DFT results

Experiment gives bulk SnS (Pnma) a band gap of 1.08 eV (300 K, optical absorption). At the GLLB-SC level, α-tin monosulfide(010) (Pnma) (8.1-Å-thick slab) shows a calculated band gap of 2.11 eV. According to SevenNet-l3i5 (machine-learned potential), Sn4Cu3Au (P-3m1) has a frequency of the lowest Γ-point optical mode (negative values denote imaginary frequencies) of 47.41 cm-1. According to PBEsol, Ga substituting for Al (next to 6 Al, 6 Ni and 1 Pt) in PtNi3Al4 (R3) (12.5% Ga) has a lattice parameter along the a axis of 6.585 Å, a unit cell dimension c of 8.109 Å, a doped-site bond distance d_avg, averaged over the 13 nearest neighbours of 2.689 Å and a relative variation of the volume per atom of 0.108 %. According to RPBE, SnSi2Ge3 (I-4m2) has a directionally averaged hole effective mass (harmonic mean) of 0.093 m₀. At the PBE+D4 level, Cl_S (next to 3 Sb) in a sheet of Bi2Sb2S3Te3 (sublattice concentration 1/6) (remark: doubtful) shows a M_tot per cell of 0.329 μ_B and a maximum spin magnetic moment on a single atom of 0.067 μ_B. At the PBE+D3(BJ) level, Be2I3Br (Cm) shows an electron band mass of 0.90 m₀. At the HSE06@PBE level, the (11-20) surface plane of cesium dichloroiodide (CsICl2) (R-3m) (9.0-Å-thick slab) shows a calculated smallest direct gap of 3.322 eV. According to PBE, AgAu2Pd (P2/m) (remark: doubtful: it includes the strain energy of another functional's geometry) has a heat of formation of -0.04 eV per atom. According to PBEsol, In4Ga2P3As3 (P3m1) (remark: doubtful) has a C44 of 28.43 GPa, a Poisson's ratio νH in the Hill approximation of 0.301 and a Vickers hardness predicted by an empirical model of 4.234 GPa. According to r²SCAN, Ti3MoCN (C2) has a density of electronic states g(E) within roughly 0.4 eV on either side of the Fermi level of 0.483 states/eV per atom. According to rev-vdW-DF2, Sn2CuO3 (P4/nmm) has a calculated band gap of 0.00 eV. At the PBEsol level, a neutral Nb-on-Sb antisite in Li2SbNbO6 (R-3) (40-atom cell) shows an average outward movement of the atoms coordinating the defect site of -0.012 Å and a maximum displacement of a host atom from its unrelaxed position of 0.033 Å. At the RPBE level, a nanosheet of α-germanium selenide (Pnma) (1 monolayer) (remark: doubtful) shows an electron band mass of 0.19 m₀. At the LDA level, a nanosheet of MoSSe (Pnma) (N = 3 layers) shows an electron affinity χ of 4.36 eV. According to PBE+D3(BJ), a nanosheet of WSeTe (P-3m1) (1 monolayer) has a cleavage energy Ecl of 0.61 J m⁻². At the PBEsol level, Hg substituting for In (3-fold site) in In2NAs (R3m) (1 in 14) shows a density of electronic states g(E) within roughly 0.4 eV on either side of the Fermi level of 0.182 states/eV per atom.